## beta-Si3N4, antimony on the silicon site (SbSi), charge 0, spin 1/2, about Cs symmetry, nucleus: N with 3 Si at 1.71 to 1.74 Å, 4.54 Å from the atom with the most spin, mean of 2 alike
r2SCAN on HSE06 geometries results
remark: this charge is never the stable one; in a test radical the isotropic part was over 25% off the all-electron value
isotropic ¹⁴N hyperfine coupling a: 5.33 MHz
axial ¹⁴N hyperfine coupling b (A∥ = a + 2b): 0.44 MHz

## wurtzite GaN, germanium on the nitrogen site (GeN), charge +2, spin 3/2, about C3v symmetry, nucleus: N with 4 Ga at 1.90 to 1.97 Å, 3.2 Å from the atom with the most spin, mean of 3 alike
r2SCAN on HSE06 geometries results
remark: in a test radical the isotropic part was over 25% off the all-electron value
isotropic ¹⁴N hyperfine coupling a: 4.44 MHz
axial ¹⁴N hyperfine coupling b (A∥ = a + 2b): 1.69 MHz